First-principles data

compound	symmetry	system	method	remark	surface energy σ [J/m²]
WHf2Si2(1 0 0) slab	P4/mbm, #127	16.5-Å-thick slab	GGA-PBEsol	-	2.8
Sr2BiI	R-3m	(11-20) surface, 7.3 Å film	HSE	-	0.5
Ni2Co5Rh(1 0 0) slab	Pmmn, #59	10.1-Å-thick slab	HSE	doubtful: it includes the strain energy of another functional's geometry	1.5
Ga2AgAu4La(11-20) slab	R-3m, #166	4.4-Å-thick slab	HSE	doubtful: it includes the strain energy of another functional's geometry	0.8
Ge5Te6(1 1 0) slab	C2/m, #12	5.8-Å-thick slab	r²SCAN	-	0.2
Cr8W(1 1 0) slab	I4/mmm, #139	12.1-Å-thick slab	PET-OMat-S (machine-learned potential)	-	3.2
In3AgIr2Y3(10-10) slab	P-62m, #189	13.1-Å-thick slab	GGA-PBEsol	-	1.4
ZrF4	P21/c	(001) surface, 11.5 Å film	r²SCAN	-	0.7
CoW2(1 0 1) slab	I4/mcm, #140	3.7-Å-thick slab	SevenNet-l3i5 (machine-learned potential)	-	4.5
Fe3Pt2Ni	C2/m	(100) surface, 12.8 Å film	r²SCAN	-	1.5
SrRh2Ga2	P4/nmm	(100) surface, 8.7 Å film	optB88-vdW	doubtful: it includes the strain energy of another functional's geometry	1.2
TaCrGaC	P-3m1	(11-20) surface, 7.5 Å film	PET-OMat-S (machine-learned potential)	-	2.3
Zn5Sc4Ca(1 0 1) slab	P4/mmm, #123	13.2-Å-thick slab	HSE	doubtful: it includes the strain energy of another functional's geometry	1.4
Al3IrLa(1 0 0) slab	I4mm, #107	8.6-Å-thick slab	MACE-MPA-0 (machine-learned potential)	-	1.2
In4CuPd5(1 1 0) slab	P4/mmm, #123	6.8-Å-thick slab	PET-MAD-S 1.6 (machine-learned potential)	-	0.9
NiPdPt3Fe5(1 1 0) slab	P4mm, #99	5.6-Å-thick slab	EAM (force field)	-	2.3
Mo2TaN3(10-10) slab	P-31m, #162	4.3-Å-thick slab	GGA-PBEsol	-	2.9
ordered In0.8Ga0.2As(1 0 0) slab	I-4, #82	14.2-Å-thick slab	GGA-PBEsol	-	0.8
CoNb2(1 0 1) slab	I4/mcm, #140	3.8-Å-thick slab	GGA-PBEsol	-	2.8
AgScLa2(1 1 0) slab	P4mm, #99	10.0-Å-thick slab	PET-OMAD-S (machine-learned potential)	-	0.7
Ag3In	P63/mmc	(0001) surface, 9.5 Å film	r²SCAN	-	0.8
Cu2Au5(0 0 1) slab	C2/c, #15	3.6-Å-thick slab	PET-OMAD-S (machine-learned potential)	-	1.3
CuNi2Y(11-20) slab	R-3m, #166	8.1-Å-thick slab	PET-OMat-S (machine-learned potential)	-	1.5
Ir5Pt	P4/mmm	(110) surface, 7.7 Å film	PET-MAD-S 1.6 (machine-learned potential)	-	2.8
FeBi2F8	C2/m	(010) surface, 7.3 Å film	GGA-PBEsol	-	0.4
CdK2SiTe4(1 0 0) slab	I-42m, #121	8.5-Å-thick slab	GGA-PBEsol	-	0.2
Pt3W(1 0 0) slab	Pmmn, #59	9.1-Å-thick slab	EAM (force field)	-	2.0
α-NaSbS2(0 0 1) slab	-	14.2-Å-thick slab	GGA-PBEsol	-	0.3
Mo3BaSe3(0001) slab	P63/m, #176	11.2-Å-thick slab	HISS	doubtful: it includes the strain energy of another functional's geometry	0.9
Ti5S4(1 1 0) slab	I4/m, #87	19.7-Å-thick slab	MS1	doubtful: it includes the strain energy of another functional's geometry	0.6
W4Rh5Zn	P4/mmm	(110) surface, 7.8 Å film	DFT-LDA	doubtful: it includes the strain energy of another functional's geometry	3.6
Cd2HgTe3	Imm2	(010) surface, 20.7 Å film	r2SCAN+D3(BJ)-ATM	-	0.4